Simulation summary

the Pt-Ni-Ga compound Pt₂NiGa in I4/mmm was studied in DFT-r2SCAN, where its density of states N(E) averaged over approximately EF ± 0.4 eV equals 0.706 states/eV per atom, its spin polarization near the Fermi level equals -61.51 % and its maximum local spin moment equals 0.740 μ_B.
the hafnium titanium germanide HfTiGe in P4/mbm (1 + 1 superlattice) was studied in DFT-PBEsol (remark: doubtful: the average over energy may be far from the value at the Fermi level itself, and can even change the other way), where its density of states N(E) averaged over approximately EF ± 0.4 eV equals 0.567 states/eV per atom.
Within PBEsol+U, the copper nickel oxide CuNiO₂ in P4̄m2 (2 + 2 superlattice) is found to have a density of states N(E) averaged over approximately EF ± 0.4 eV of 0.389 states/eV per atom.
the Au-Al-Zn compound AuAlZn in P4/nmm (1 + 1 superlattice) was studied in rSCAN, where its density of states N(E) averaged over approximately EF ± 0.4 eV equals 0.329 states/eV per atom.
the calcium iridium platinum germanide CaIrPtGe₂ in P4/nmm was studied in DFT-r2SCAN, where its density of states N(E) averaged over approximately EF ± 0.4 eV equals 0.348 states/eV per atom.
Within DFT-PBEsol, the Sr-Mg-Cu-Au compound Sr₂Mg₄CuAu in Amm2 (1 + 1 superlattice) is found to have a density of states N(E) averaged over approximately EF ± 0.4 eV of 0.541 states/eV per atom.
Within DFT-r2SCAN, Cu5Pt5InPb in Pmm2 (2 + 2 superlattice) is found to have a density of states N(E) averaged over approximately EF ± 0.4 eV of 0.397 states/eV per atom.
the lanthanum vanadium tungsten nitride La₂VWN₄ in Pmmm (3 + 3 superlattice) was studied in DFT-r2SCAN, where its density of states N(E) averaged over approximately EF ± 0.4 eV equals 0.349 states/eV per atom.